First-principles data

Calculations on N on O's site next to interstitial F in alpha-quartz SiO2 (space group P3221) (charge -1, spin 1/2, about C1 symmetry, nucleus: O with 2 Si at 1.61 Å, 3.35 Å from the atom with the most spin) with DFT-HSE06 yield a principal ¹⁷O hyperfine value (smallest in size) of -1.58 MHz, a principal ¹⁷O hyperfine value (middle in size) of -1.61 MHz, a principal ¹⁷O hyperfine value (largest in size) of -3.83 MHz and a core-polarization part of the isotropic ¹⁷O hyperfine coupling of 0.35 MHz.